Calculated properties

crystal & symmetry & case & method & remark & result \\
\hline
Ho5Ge3C & P6_3/mcm & - & r2SCAN meta-GGA & - & reflectance at 450 nm 43 %; reflectance at 550 nm 43 %; reflectance at 633 nm 40 %; reflectance at 650 nm 40 % \\
Na2MnRuO6 & P21/c & - & r2SCAN+U & - & volume magnetization μ_0M 0.12 T; degree of spin polarisation at the Fermi energy -77 % \\
TaFeGe & Pnma & - & r2SCAN meta-GGA & - & net magnetic moment μ 0.00 μB/atom \\
defect pyrochlore CsFe2F6 & Pnma & - & HSE06 hybrid DFT & - & calculated min. direct gap 1.43 eV \\
YAg2SbS4 & P2/m & - & r2SCAN meta-GGA & - & principal EFG component V_zz at the Y site 2.61 ×10²¹ V/m²; EFG asymmetry parameter η at the Y site 0.16; principal EFG component V_zz at the Sb site 1.14 ×10²¹ V/m²; EFG asymmetry parameter η at the Sb site 0.88; absolute value of eQV_zz/h at the antimony nucleus 15.0 MHz; position of the highest-frequency peak in the antimony NQR spectrum 4.04 MHz \\
Pd2AsO6 & P4_2/mnm & - & r2SCAN meta-GGA & - & closest As–O contact distance 1.86 Å; closest Pd–O contact distance 2.00 Å \\
Ti3C2Sb & P6_3/mmc & - & r2SCAN meta-GGA & - & real part of the dielectric function at 633 nm -4.6; imaginary part of the dielectric constant at a wavelength of 633 nm 14 \\
Ca2TiRuO6 & P2_1/c & - & r2SCAN meta-GGA & - & free-carrier plasma frequency 2.23 eV; root mean square (RMS) electron velocity on the Fermi surface 2.85 ×10⁵ m/s; ρλ 29.8 ×10⁻¹⁶ Ω m²; lowest plasma frequency ω_p 2.09 eV; largest intraband plasma frequency 2.31 eV; ρ_0λ along the best axis 27.4 ×10⁻¹⁶ Ω m² \\
Cs2KPu3O12 & R-3m & - & r2SCAN+U & - & volume magnetization μ_0M 0.035 T \\
C18H6Ca3O12 & R-3 & - & r2SCAN+rVV10 & - & closest H–C contact distance 1.08 Å; closest C–O contact distance 1.25 Å; d_NN(C–C) 1.39 Å; closest Ca–O contact distance 2.24 Å \\
NaLi2MnO4 & Pmn2_1 & - & r2SCAN+U & - & formation energy -1.93 eV per atom \\
Cu3Ag & P6_3/mmc & - & r2SCAN meta-GGA & - & average interband dielectric loss factor ε″ over the 800–2500 nm band 3.8 \\
Rb2Mg3I8 & C2/m & - & r2SCAN+rVV10 & - & calculated spin-orbit-corrected direct band-gap energy 3.52 eV \\
LaAgSn & P63mc & 119Sn Mössbauer spectrum & r2SCAN meta-GGA & - & Sn isomer shift relative to CaSnO3 or SnO2 1.82 mm/s; Sn Mössbauer ΔE_Q -0.26 mm/s; principal EFG component V_zz at the Sn site 3.09 ×10²¹ V/m²; EFG asymmetry parameter η at the Sn site 0.00 \\
Ta2V4Si3C3 & C2/c & - & r2SCAN meta-GGA & - & DOS at E_F with SOC 0.54 per eV per atom; SOC-corrected cohesive energy 6.44 eV per atom \\
Nb4FeRu5 & C2/m & - & r2SCAN meta-GGA & - & N_4d(E_F) of Nb in states/(eV·Nb atom) 0.37; N_3d(E_F) of Fe in states/(eV·Fe atom) 0.59; N_4d(E_F) of Ru in states/(eV·Ru atom) 0.42 \\
Pr2Ni2Cd & P4/mbm & - & r2SCAN meta-GGA & metallic, and in good metals electrons carry most of the heat & K/G 2.60; longitudinal wave speed c_L 3.69 km s⁻¹; shear wave velocity 1.86 km s⁻¹; average speed of sound 2.09 km s⁻¹; T_D 223 K; minimal lattice thermal conductivity (k_min) 0.53 W m-1 K-1 \\
BaAgIn5 & P4/mmm & - & r2SCAN meta-GGA & - & 5p-projected electron count per In site in the occupied bands 2.0; occupied In 5p band center relative to the Fermi level -2.65 eV \\
Zr3Rh2Pd & Cmmm & - & r2SCAN meta-GGA & - & CIE L* 73; CIE 1976 a* coordinate 9; b* 14; CIELAB chroma 17 \\
Zr6C2N & P-31m & - & r2SCAN meta-GGA & - & N_4d(E_F) of Zr in states/(eV·Zr atom) 0.83; N_2p(E_F) of C in states/(eV·C atom) 0.14; N_2p(E_F) of N in states/(eV·N atom) 0.095 \\
Hf3Co2Zn & P4/mmm & - & r2SCAN meta-GGA & - & Co spin moment magnitude (with SOC) 1.49 μ_B \\
SrNi2B2 & Cmcm & - & r2SCAN meta-GGA & metallic, and in good metals electrons carry most of the heat & K/G 2.18; longitudinal wave speed c_L 5.55 km s⁻¹; shear wave velocity 2.96 km s⁻¹; average speed of sound 3.31 km s⁻¹; T_D 400 K; minimal lattice thermal conductivity (k_min) 1.1 W m-1 K-1 \\
Ta5Au & Cmmm & - & r2SCAN meta-GGA & - & unscreened free-electron (Drude) plasma energy 4.85 eV; smallest principal value of unscreened ħω_p 4.38 eV; energy of the lowest-lying plasmon 21.18 eV; plasmonic quality factor −ε_1/ε_2 at 633 nm 0.23; percentage of solar radiation absorbed by an opaque slab 36 %; visible light transmittance of a 10 nm film 22 % \\
C14H20O6 & P-1 & - & r2SCAN+rVV10 & - & 2p-projected electron count per C site in the occupied bands 2.7; centroid of the occupied C 2p PDOS (E_VBM = 0) -5.03 eV; 1s-projected electron count per H site in the occupied bands 0.6; centroid of the occupied H 1s PDOS (E_VBM = 0) -5.00 eV; 2p-projected electron count per O site in the occupied bands 4.5; centroid of the occupied O 2p PDOS (E_VBM = 0) -4.41 eV \\
Hf6CoAs2 & P-62m & - & r2SCAN meta-GGA & - & shear modulus of elasticity 88.0 GPa; modulus of elasticity in tension 220 GPa; Poisson's ratio ν 0.25; ρ 12.7 g/cm3; K 146 GPa; elastic anisotropy (universal index) 0.12 \\
Rb2Rh2US6 & C2/m & - & r2SCAN meta-GGA & - & electron effective mass at 7° from the a axis 0.91 mₑ; m_e* along b 1.3 mₑ; effective electron mass at 7° to the ab-plane normal 3.6 mₑ \\
AgSbTeO6 & P-31c & - & r2SCAN meta-GGA & - & mean atoms-in-molecules (AIM) basin volume for Ag 19.1 Å³; mean atoms-in-molecules (AIM) basin volume for Sb 9.3 Å³; mean atoms-in-molecules (AIM) basin volume for Te 8.8 Å³; mean atoms-in-molecules (AIM) basin volume for O 14.5 Å³ \\
Lu5Si3O & I4/mcm & - & r2SCAN meta-GGA & - & volume magnetization μ_0M 0.062 T; degree of spin polarisation at the Fermi energy 71 % \\
Sc2Mg2Ru & I4/mmm & - & r2SCAN meta-GGA & - & density of states at the Fermi energy 0.45 per eV per atom \\
Rb4CdPu3O12 & Im-3m & - & r2SCAN shifted to the HSE06 gap & - & α_direct at λ = 589 nm 14 per μm; maximum theoretical PV efficiency for a 0.5-micrometer-thick absorber (direct absorption only) 20.2 % \\
AuCu3-type YPd3 & - & - & r2SCAN meta-GGA & - & CIE L* 75; CIE 1976 a* coordinate 0.00; b* -10; CIELAB chroma 10 \\
Zn2FeAl3O8 & R-3m & - & HSE06 hybrid DFT & - & calculated min. direct gap 3.78 eV \\